| Compound | System | Functional | Remark | Result |
|---|---|---|---|---|
| methylated amorphous SiO₂ with 2.8 × 10¹⁴ Si-CH₃/cm² and 1.4 × 10¹⁴ OH/cm² (SiOCH model) | reaction CF3COOH → C2HO2F3(CH3)* (in which the surface's Si-C bond parts, with what it took from the surface in brackets), 1.45 nm² cell, gas at 10 Pa | transition-state theory on optB88-vdW//r2SCAN+rVV10 | r2SCAN+rVV10 missed its lab check on sticking probabilities; one patch of a glass that a learned potential made; the slab may have a lower form; with estimated vibrations | log10(r_net / s⁻¹) per site at 150 °C, competing reactions neglected -24.8; log10(r_net / s⁻¹) per site at 250 °C, competing reactions neglected -20.3; log10(r_net / s⁻¹) per site at 350 °C, competing reactions neglected -17.2; log10(r_net / s⁻¹) per site at 450 °C, competing reactions neglected -15.0 |
| a-Si₃N₄ with 4.3 NH₂/nm² and 4.3 NH/nm² | reaction N-H* + Ru(C6H6)(chd) → N-Ru(C6H6)(chd·H)* (Ru(C6H6)(chd) = (benzene)(1,3-cyclohexadiene)ruthenium) at a full inhibitor layer of acetic acid (bound by AcOH + NH2* → C2H3O2* + NH3; 4.3 per nm²), less one molecule per cell,, 1.16 nm² cell, gas at 10 Pa | transition-state theory on HSE06-D3(BJ)//r2SCAN+rVV10 | not checked against measurements; a spectator ligand has slipped on or left its metal; its edge-sharing tetrahedra may be unusually reactive; one patch of a glass that a learned potential made; the product can fall back, so it assumes a further step that takes 1 s; the slab has a lower form; with estimated vibrations | log10(r_net / s⁻¹) per site at 150 °C, competing reactions neglected -21.4; log10(r_net / s⁻¹) per site at 250 °C, competing reactions neglected -20.2; log10(r_net / s⁻¹) per site at 350 °C, competing reactions neglected -19.4 |
| bare Ru(0001) surface | reaction [C5H5N]* + Ru(PhEt)(Et-chd) → [C5H5N]Ru(PhEt)* + Et-chd (Ru(PhEt)(Et-chd) = (1-ethyl-1,4-cyclohexadiene)(ethylbenzene)ruthenium) at a full inhibitor layer of pyridine (bound by pyridine → pyridine*; 2.5 per nm²), 1.57 nm² cell, gas at 10 Pa | transition-state theory on rev-vdW-DF2//r2SCAN+rVV10 | not checked against measurements; a spectator ligand has slipped on or left its metal; from a constrained structure, not a true saddle; with estimated vibrations | log10(r_net / s⁻¹) per site at 150 °C, competing reactions neglected -14.9; log10(r_net / s⁻¹) per site at 250 °C, competing reactions neglected -12.1; log10(r_net / s⁻¹) per site at 350 °C, competing reactions neglected -10.2 |
| a-HfO₂ slab with 6.7 surface OH per nm² | reaction [I]* + HfCp(NMe2)3 → NMe2* + [I]Hf(C5H5)(NMe2)2 (HfCp(NMe2)3 = (cyclopentadienyl)tris(dimethylamido)hafnium) at a full inhibitor layer of iodoethane (bound by EtI → C2H5* + I*; 1.7 per nm²), 1.19 nm² cell, gas at 10 Pa | transition-state theory on rev-vdW-DF2//r2SCAN+rVV10 | not checked against measurements; from a constrained structure, not a true saddle; one patch of a glass that a learned potential made; other bonds change too; with estimated vibrations | log10(r_net / s⁻¹) per site at 150 °C, competing reactions neglected -12.3; log10(r_net / s⁻¹) per site at 250 °C, competing reactions neglected -11.3; log10(r_net / s⁻¹) per site at 350 °C, competing reactions neglected -10.6 |
| a-Al₂O₃ slab with 7.2 surface OH per nm² | reaction SiMe(NMe2)3 → SiMe(NMe2)2* + NMe2* (SiMe(NMe2)3 = tris(dimethylamino)(methyl)silane), 1.11 nm² cell, gas at 10 Pa | transition-state theory on ωB97M-V//r2SCAN+rVV10 | r2SCAN+rVV10 missed its lab check on sticking probabilities; a lower path may exist; one patch of a glass that a learned potential made; other bonds change too; the slab has a lower form; with estimated vibrations | log10(r_net / s⁻¹) per site at 150 °C, competing reactions neglected -13.2; log10(r_net / s⁻¹) per site at 250 °C, competing reactions neglected -11.8; log10(r_net / s⁻¹) per site at 350 °C, competing reactions neglected -10.8; log10(r_net / s⁻¹) per site at 450 °C, competing reactions neglected -10.3 |
| bare W(110) surface | reaction [C5H7O2]* + HfCpCl3 → Cl* + [C5H7O2]Hf(C5H5)Cl2* (HfCpCl3 = trichloro(cyclopentadienyl)hafnium) at a full inhibitor layer of acetylacetone (enol) (bound by Hacac → C5H7O2* + ½ H2; 2.7 per nm²), 1.48 nm² cell, gas at 10 Pa | transition-state theory on r2SCAN+rVV10 | not checked against measurements; from a constrained structure, not a true saddle; the product can fall back, so it assumes a further step that takes 1 s; with estimated vibrations | log10(r_net / s⁻¹) per site at 150 °C, competing reactions neglected -18.3; log10(r_net / s⁻¹) per site at 250 °C, competing reactions neglected -15.8; log10(r_net / s⁻¹) per site at 350 °C, competing reactions neglected -15.6 |